According to rev-vdW-DF2, the elementary step Mo(CH₂CHCH₂)₄* → Mo(CH₂CHCH₂)₃* + CH₂CHCH₂* on Mo(110) at an O precoverage of 11.4 nm⁻² (lateral cell area: 1.75 nm²) (remark: this method missed its lab check on clean surfaces' barriers; the layer has a lower arrangement that the search missed; it binds differently on the clean surface) has a transition-state destabilisation relative to the clean surface, both energies referenced to the gas (positive = less stable) of 2.37 eV.
According to HSE06, yttrium at the zirconium position in zircon-type ZrSiO₄ (charge 0, spin 1/2, about C1 symmetry, nucleus: Zr with 8 O at 2.06 to 2.31 Å, 2.13 Å from the atom with the most spin) (remark: the defect's images may have set the spin's place; the isotropic part is numerically unsure by about 3 MHz; the isotropic part lacks core polarization) has an A(⁹¹Zr) principal value (smallest in magnitude) of 10.2 MHz, a ⁹¹Zr hyperfine interaction tensor eigenvalue of second-largest magnitude of 10.6 MHz and an A(⁹¹Zr) principal value (largest in magnitude) of 12.0 MHz.
At the r2SCAN + T-matrix level, chlorine at the oxygen position in rock-salt MgO (charge state +1) (remark: not checked against measurements; the defect's scattering is probably a little low; a charged defect's resonance can depend on the cell's size) shows a frequency of the lowest phonon-scattering resonance, sharp or broad, determined from scattering phase shifts of 7.2 THz.
According to HSE06 on r2SCAN geometries, an O atom (bonded to 1 In and 2 Zn; to 2 In and 2 Zn without the defect; 2.26 Å from the defect) at an O vacancy (charge +2; the missing O was bonded to 1 Ga and 3 Zn; nearest metals Zn at 1.7 Å, Zn at 2.4 Å, Ga at 2.4 Å, Zn at 3.0 Å and Ga at 3.3 Å) in amorphous In-Ga-Zn oxide (In:Ga:Zn = 1:1:2) (remark: such values missed their lab check; a learned potential made the glass; includes a lasting rearrangement of the glass) has a ¹⁷O QCC (C_Q) of 3.19 MHz.
At the RPBE on rescaled r2SCAN geometries level, an isolated [110] nanowire with a diameter of 0.46 nm, made of Pt₂Si [I4/mmm] (wire stoichiometry Pt₄Si₂, 6 atoms in the 1D unit cell) (remark: partly reconstructed from the ideal cut) shows a density of states at the Fermi level of 0.392 states/(eV atom).
According to B3LYP-D4/C-PCM, the reaction in water of the HF₂⁻ anion with the silicon nitride model compound SiF₃-NHSiH₃ to break the Si–N bond (1 extra explicit H2O, etchant concentration 1 mol/L, stepwise via adduct) (remark: this method missed its lab check; with so few waters the barrier may be far off; ωB97M-V's Si-N barriers are far below those from measured etch rates) has a rise in G at 25 °C evaluated between the same two points as the ωB97M-V barrier of 32.5 kJ/mol.
At the DLPNO-CCSD(T)/CBS//B3LYP-D4 plus ωB97M-V/SMD solvation level, the aqueous cleavage of the Si-Si bond of SiF3-SiH2PH2 (a cluster model of phosphorus-doped silicon) by F⁻ (explicit solvation by 3 further H2O, 1 mol dm⁻³ etchant, by an associative mechanism) (remark: this method missed its lab check; no saddle was found, so a constrained structure stands in for it) shows a first transition-state free energy referenced to the reactants at infinite separation (silicon–fluorine bond formation, 25 °C) of 29.8 kJ/mol.
At the HSE06 level, Pca2_1 HfO₂:Ca with 3.12% Ca on the cation sublattice and 1.56% compensating plus 1.56% uncompensated V_O on the O sublattice (relaxed lattice parameters and positions (zero stress), one Hf₃₁CaO₆₂ SQS, no configurational averaging) (remark: not checked against measurements) shows a lattice constant a of 5.245 Å, a lattice constant b of 5.034 Å and a c of 5.075 Å.
At the DD-PBE0 on HSE06 geometries level, the carbon–carbon complex (C_N–C_N) in zinc-blende BN (charge -1, spin 1/2, about C2v symmetry, nucleus: B with 4 N at 1.55 to 1.57 Å, 3.05 Å from the atom with the most spin, mean of 4 alike) shows a ¹¹B Fermi contact term A_iso of 1.11 MHz, an A_dip(¹¹B) (A∥ = A_iso + 2A_dip) of 0.74 MHz, a boron-11 quadrupole coupling constant (QCC) of -0.13 MHz and an integrated spin magnetization in the atom's Voronoi volume of 0.003 electrons.
According to HSE06, interstitial Cu in alpha-Al2O3 [R-3c] (net spin 1 μB at charge 0 and 0 μB at charge -1, in a metastable form at charge 0) (remark: one charge is never the lowest (negative U)) has an acceptor level (0/-) above E_v of 6.59 eV and an acceptor level (0/-) below E_c of 1.52 eV.
According to r2SCAN+rVV10//rev-vdW-DF2, Ru(dmpd)2 adsorbed on Ru(10-11) (dmpd: 2,4-dimethylpentadienyl) (remark: the same calculation in rev-vdW-DF2 missed its lab check) has an E_ad (negative = bound) of -2.33 eV.
At the LDA on r2SCAN+rVV10 geometries level, a free-standing (111) film of 6 cation layers cut from polar orthorhombic (Pca21) Hf0.5Zr0.5O2 (polar axis c, Hf and Zr in alternate planes, with 1 × (OH⁻ added on the positive face and H⁺ added on the negative face), doped with 1 Ti for Hf per 45 Å² cell, dopants in the middle layers) (remark: not checked against measurements; sensitive to the arrangement of H; its sign can depend on which middle layer the dopants took) shows a dopant-induced shift in the vacuum-level step ΔE_vac (P+ surface minus P− surface) of -0.06 eV.
At the r2SCAN level, BP (F-43m) with 6.25% of the B atoms replaced by Sn (2.7×10²¹ cm⁻³) (periodically repeated neutral dopants, lattice constants fixed at the undoped r2SCAN values, no SOC) (remark: not checked against measurements) shows an electron–dopant scattering potential (rms matrix element × cell volume) for states 1.39 Å⁻¹ apart and 0.10 eV from the band edge of 94 eV Å³.
According to RPBE, Mn substituting for Si at the (114)[1-10] symmetric tilt grain boundary in C11b MoSi2 (one solute atom per 0.81 nm²) (remark: not checked against measurements) has an energy change on moving the solute from a substitutional site in bulk MoSi₂ to the most stable segregation site of -1.88 eV.
According to LAK on r2SCAN geometries, an In atom (bonded to 6 O; 2.49 Å from the defect) at interstitial H (charge -1; as a hydroxyl; nearest metals Zn at 2.3 Å, In at 2.4 Å, In at 2.5 Å, In at 3.0 Å and In at 3.2 Å) in amorphous In-Ga-Zn oxide (In:Ga:Zn = 3:1:1) (remark: such values missed their lab check, which had only other elements; a learned potential made the glass; it may ionize in a larger cell; metals trap two of the electrons, and in HSE06 such forms are almost never as stable as charge +1) has a C_Q(¹¹⁵In) of -166 MHz.
According to HSE06, defect complex of an oxygen vacancy and an added nitrogen atom near the a-HfO₂/a-SiO₂ heterointerface (model 2) (d_int = 1.0 Å (in a-HfO₂, from interface #1)) (remark: one site in one model; a lower structure may be missing; not checked against measurements) has a defect passivation energy, N₂ molecule reference, mid-gap Fermi level of amorphous HfO₂ (negative = energy released) of 0.37 eV and a passivation energy relative to NH₃ less 3/2 H₂, E_F at midgap of amorphous HfO₂ (negative if exothermic) of 1.48 eV.
According to HISS, a Ge vacancy near the interface of HfO2 on Ge(001) (1.8 Å into the Ge from interface 1, the upper (001) face of Ge against HfO2, at a site bonded to 4 Ge, Fermi level at the VBM of Ge, against Ge) (remark: one site in one model; the defect moves or rebonds away from this site; includes a wider rearrangement of the stack; not checked against measurements) has an E_form(q = +4) of -2.99 eV, an E_form(q = +3) of -2.95 eV and an E_form(q = +2) of -2.68 eV.
According to r2SCAN+rVV10, the reaction Si-H* + SiMe3(NHSiMe3) → Si-NHSiMe3* + SiHMe3 (ligand's swap with surface hydrogen) on Si(100)-(2×1) with a monolayer of hydrogen (one H on every dimerized Si) (lateral cell size 1.18 nm²) (remark: not checked against measurements) has an energy barrier relative to the adsorbed reactants of 1.97 eV, an energy of the transition state with respect to the infinitely separated reactants of 1.47 eV, a backward activation energy from the adsorbed product complex of 1.87 eV and an overall barrier height including desorption, max(E_j − E_i) over all states i and later states j of 1.97 eV.
At the r2SCAN level, chromium at the lanthanum position in hexagonal La₂O₃ [P3̄m1] (spin-polarized, total moment 2 μB at charge state +1 and 3 μB at charge state 0) (remark: such barriers missed their lab check, and real ones can be far lower) shows an E_b (Marcus), electron capture, q = +1 of 0.02 eV.
At the RPBE level, Ge diffusion in bulk Ir (remark: the same calculation in r2SCAN missed its lab check) shows an activation energy of diffusion, E_a, with any defect formation energy included of 3.30 eV.
At the DD-PBE0 on HSE06 geometries level, K on Ga's site in wurtzite GaN [P63mc] (charge 0, spin 1, about Cs symmetry, nucleus: Ga with 4 N at 1.94 to 2.00 Å, 4.95 Å from the atom with the most spin) (remark: the isotropic part lacks core polarization) shows an A_iso(⁶⁹Ga) of -3.83 MHz and a dipolar hyperfine coupling T(⁶⁹Ga) (A∥ = A_iso + 2T) of 0.15 MHz.
According to PBE0-D3(BJ)//ωB97X-D3(BJ), the gas-phase formation of Ta(CH₃)Cl₄ and CH₄ from Ta(CH₃)₂Cl₃ and HCl by protonolysis (remark: the same calculation in ωB97M-V missed its lab check on transition metals' reaction enthalpies) has a 298 K reaction enthalpy of -140.7 kJ/mol.
At the dielectric-dependent r2SCAN hybrid on r2SCAN geometries level, sulfur on the antimony sublattice at the Sb-core 30° Shockley partial dislocation in AlSb [F4̄3m] (Burgers vector 1/6⟨112⟩, line along ⟨110⟩, glide plane (111), core structure: glide set, with its core atoms paired along the line, one defect per 17.5 Å of line) (remark: the same calculation in r2SCAN missed its lab check in Si; includes the potential of a charged line, which depends on the cell) shows a binding energy to the dislocation (positive = attractive) for a mid-gap Fermi level, charge state -1 at the core and +1 in the bulk of 1.66 eV.
At the ωB97M-V on a saddle from the learned potential OrbMol-v2 level, the gas-phase oxidative addition CuCp + HCl → CuHCpCl (remark: not checked against measurements; DFT didn't confirm this saddle) shows a singlet TS electronic energy with respect to the isolated reactants of -13.2 kJ/mol.
At the r2SCAN+rVV10 level, a free-standing (10-10) film of 6 cation layers cut from wurtzite (P63mc) AlN (3×2 cell, bare, doped with 1 La for Al per 92 Å² cell, dopants in the outermost cation layer) (remark: not checked against measurements) shows an ECN_av(La) of 2.8, an average La bond length of 2.278 Å, an avg. La partial charge (Bader) of 1.89 e and an average bond vector change in regions remote from the dopants of 0.00 Å.
According to r2SCAN+rVV10, the reaction Ge-S + H2S → Ge-SH + H-S of one molecule with one Ge-S bond in GeS₂ in the amorphous state (at the TS for cleavage of one typical Ge–S bond (length 2.22 Å, Ge–S–Ge angle 106°, Ge center bound to 4 S, departing S to 2 Ge)) (remark: a learned potential made the glass) has a Bader effective charge of the Ge being attacked of 1.36 e, a Bader charge of the leaving sulfur of -0.69 e, an atoms-in-molecules (AIM) net charge of the molecule's sulfur of -0.26 e and a Bader charge on the transferred H atom of 0.24 e.
According to PBEsol (partly with r2SCAN force constants) + T-matrix and Boltzmann transport, arsenic at the zinc position in zinc-blende ZnSe [F4̄3m] (N_defect = 1e20 cm^-3, charge state +1, free-carrier scattering omitted) (remark: the same calculation in r2SCAN missed its lab check on dopants that give free carriers; the defect's scattering is probably a little low; from a small supercell, whose images affect the defect strongly) has a phonon thermal conductivity degradation (T = 300 K) of 39 % and an excess thermal resistivity at 300 K of 35 m K/kW.
According to LAK on r2SCAN geometries, heavily doped InAs (F-43m) with 3.12% substitution of In by Sc ([Sc] = 5.6×10²⁰ cm⁻³) (without spin-orbit coupling, r2SCAN+rVV10 cell size and shape kept as before doping, periodically spaced neutral dopants) (remark: not checked against measurements) has an electron–dopant scattering potential (rms matrix element × cell volume) for states 0.90 Å⁻¹ apart and 1.27 eV from the band edge of 110 eV Å³.
At the harmonic transition-state theory on rev-vdW-DF2 level, the reaction N2O* → NO* + N* on Rh(111) precovered with 1.9 (Cp) per nm² (1.57 nm² cell) (remark: this method missed its lab check on clean surfaces' barriers) shows a log₁₀ of the forward rate constant k_f (s⁻¹) at 200 °C of 9.5, a log₁₀ of the forward rate constant k_f (s⁻¹) at 300 °C of 10.2, a log₁₀ of the forward rate constant k_f (s⁻¹) at 400 °C of 10.6, a log10 k_b (s⁻¹ per site, unit coverages) at 300 °C of -5.4 and a log10 of the reactive sticking probability at 300 °C, assuming no blocking by the layer of -0.1.
At the optB86b-vdW on r2SCAN geometries level, vacancy-assisted yttrium migration in Mo₃Si [Pm3̄n] (occupying the Mo lattice site, associated with a missing Mo atom) (remark: not checked against measurements; activation energies built on it missed their lab check) shows an E_m along [010] of 4.25 eV, an E_m (3D), upper bound of 4.31 eV and a highest transition-state energy among the impurity hops, referenced to the ground-state impurity–vacancy complex of 4.25 eV.
According to rev-vdW-DF2, Al(CH₃)ClI* dissociating to Al(CH₃)Cl* + I* on Al/Cu-terminated η2-CuAl(001) (b < c < a) has a breaking Al-I bond distance at the TS of 3.29 Å, a rigid-slab imaginary frequency at the first-order saddle point, given as a positive number of 35 cm⁻¹, a q_Bader(ads) at the TS of -0.50 e and a ZPE(TS) − ZPE(reactant state) of -0.01 eV.
At the rev-vdW-DF2 level, the dissociation of Ti(CH₃)Cl₃* into TiCl₃* and CH₃* on the Al-terminated Al₃Ti(110) slab precovered by C₂H₅ at 5.7 per nm² (lateral cell area: 1.4 nm²) (remark: this method missed its lab check on clean surfaces' barriers; an adsorbed state may be short-lived; the program warned about an electronic state; the layer rearranges into a higher form than its reference, and a lower one may exist; a lower path may have been missed; only an estimate, as no saddle converged) shows an activation barrier relative to the adsorbed reactant of 1.97 eV.